First-principles data

1. Sc5Mg2Pd2Ga [P4/mbm, tetragonal]: r2SCAN ε1 at 633 nm -3.4, imaginary dielectric function ε2(633 nm) 16